First-principles data

r²SCAN run on tetragonal ordered Ba₀.₂₅Sr₁.₇₅GaNbO₆ (110) surface (space group P-4) finished: surface energy per unit area = 1.3 J/m²